First-principles data

Within TM, trigonal As$_{2}$In$_{3}$S (space group P-3m1) is found to have a DOS within ~0.2 eV of E$_{F}$ of 0.206 states/eV per atom. tetragonal cobalt diantimonide (CoSb$_{2}$) (space group I4/mcm) was studied in LDA (VWN), where its DOS within ~0.2 eV of E$_{F}$ equals 0.856 states/eV per atom. Y2AuO2 (space group I4/mmm) was studied in OFR2, where its DOS within ~0.2 eV of E$_{F}$ equals 0.185 states/eV per atom. Within r²SCAN, tetragonal AlSc$_{2}$Zn (space group P4/mmm) (biaxially strained by +1% in the (110) plane) is found to have a DOS within ~0.2 eV of E$_{F}$ of 0.577 states/eV per atom, an average v$_{F}$ of 3.846 10⁵ m/s, a strain-induced change in total energy of 2.323 meV per atom and a mean in-plane normal stress in the tension-positive convention of 1.877 GPa. trigonal Cu$_{2}$In$_{3}$ (space group P-3m1) (keeping the Ni$_{2}$In$_{3}$ lattice) was studied in r²SCAN, where its DOS within ~0.2 eV of E$_{F}$ equals 0.323 states/eV per atom. Within LDA, cubic In$_{2}$NNi$_{6}$ (space group Fm-3m) (remark: doubtful: the average over energy may be far from the value at the Fermi level itself, and can even change the other way) is found to have a DOS within ~0.2 eV of E$_{F}$ of 0.670 states/eV per atom. Within rMS-RPBEl, Ag2Al5 (space group C2/m) is found to have a DOS within ~0.2 eV of E$_{F}$ of 0.321 states/eV per atom. rhombohedral In$_{3}$Sr (space group R-3m) was studied in vdW-DF-cx (remark: doubtful: it relaxed to a cell whose proportions differ from the given one's by over 8%), where its DOS within ~0.2 eV of E$_{F}$ equals 0.350 states/eV per atom and its average v$_{F}$ equals 7.629 10⁵ m/s. tetragonal BiHMgPb (space group P4/nmm) (keeping the BaMgBiH lattice) was studied in WC, where its DOS within ~0.2 eV of E$_{F}$ equals 0.153 states/eV per atom. orthorhombic Al$_{3}$AsGaN$_{3}$ (space group Amm2) was studied in HSE06, where its DOS within ~0.2 eV of E$_{F}$ equals 0.051 states/eV per atom. Within HSE06, Ni2CuAl3 (space group Cmmm) (at 5 GPa) is found to have a DOS within ~0.2 eV of E$_{F}$ of 0.204 states/eV per atom. Within HISS+SOC, L12 Pt$_{3}$Sn (+1% equibiaxial strain in (111), other strain components zero) is found to have a DOS within ~0.2 eV of E$_{F}$ of 0.261 states/eV per atom, an average v$_{F}$ of 2.830 10⁵ m/s, a strain-induced change in total energy of 5.057 meV per atom and a mean in-plane normal stress in the tension-positive convention of 4.933 GPa.